Na3ClI2 (P-3m1)
functional: rVV10
remark: doubtful: it includes the strain energy of another functional's geometry
formation energy from the elements: -1.68 eV per atom

Hg₄Te₃Se (P4̄3m, #215)
functional: PET-MAD-S 1.6+D3(BJ) (machine-learned potential)
formation energy from the elements: -0.20 eV per atom

HfTiTe10 (Amm2), sheet, 1 layer
functional: GGA-PBE
remark: doubtful: it includes the strain energy of another functional's geometry
formation energy from the elements: -0.45 eV per atom

MgCd₂Hg₃O₆ (Cm, #8)
functional: PBE+D4
remark: doubtful: it includes the strain energy of another functional's geometry
formation energy from the elements: -0.91 eV per atom

InGaAl4N6 (Pm)
functional: DFT-LDA
remark: doubtful: it includes the strain energy of another functional's geometry
formation energy from the elements: -1.29 eV per atom

Al₂InGaO₆ (R3, #146)
functional: DFT-LDA
remark: doubtful: it includes the strain energy of another functional's geometry
formation energy from the elements: -2.71 eV per atom

RbNaTa₄O₁₂ (F4̄3m, #216)
functional: MACE-MPA-0 (machine-learned potential)
formation energy from the elements: -2.64 eV per atom

GeSi₂ (P3m1, #156)
functional: SevenNet-l3i5 (machine-learned potential)
formation energy from the elements: 0.02 eV per atom

Hf3CN2 (P-3m1)
functional: DFT-LDA
formation energy from the elements: -1.84 eV per atom

monoclinic Ga2S3 (Cc)
functional: PBE+D3(BJ)
remark: doubtful: it includes the strain energy of another functional's geometry
formation energy from the elements: -0.78 eV per atom
expt.: formation enthalpy -516.3 kJ/mol (298 K)

Mg4Sn3SiN8 (R3m)
functional: GGA-PBE
formation energy from the elements: -0.33 eV per atom

W3MoS6O2 (Cm)
functional: PBE+D3(BJ)
formation energy from the elements: -1.15 eV per atom

MnGe (P213)
functional: GGA-PBE
formation energy from the elements: -0.12 eV per atom

Cd₃SSe₂ (Cm, #8)
functional: PET-MAD-S 1.6 (machine-learned potential)
formation energy from the elements: -0.78 eV per atom

Cd₂SSe (P3m1, #156)
functional: GGA-PBEsol
formation energy from the elements: -0.58 eV per atom

BiSbTe₃ (R3m, #160)
functional: r2SCAN+rVV10
remark: doubtful: it includes the strain energy of another functional's geometry
formation energy from the elements: -0.20 eV per atom

Fe₂CoNi (P4/mmm, #123)
functional: MACE-MPA-0 (machine-learned potential)
formation energy from the elements: 0.02 eV per atom

Hf3Nb5C2N6 (Amm2)
functional: PET-MAD-S 1.6 (machine-learned potential)
formation energy from the elements: -1.35 eV per atom

Bi₄AsTe₄Cl (C2/m, #12)
functional: RPBE+D3
remark: doubtful: it includes the strain energy of another functional's geometry
formation energy from the elements: -0.25 eV per atom

Sc₂InGaN₄ (Pmm2, #25)
functional: GGA-PBEsol
formation energy from the elements: -0.99 eV per atom

Si₂CGe (R3m, #160)
functional: DFT-LDA
formation energy from the elements: 0.35 eV per atom

MnGeCl₆ (R3, #146), 2D slab, 1 layer
functional: GGA-PBEsol
remark: doubtful: it includes the strain energy of another functional's geometry
formation energy from the elements: -0.93 eV per atom

Mo₂WVS₈ (Pmm2, #25)
functional: PBE+D3(BJ)
formation energy from the elements: -0.98 eV per atom

SrAl₂Ga₂ (I4/mmm, #139)
functional: GGA-PBE
formation energy from the elements: -0.35 eV per atom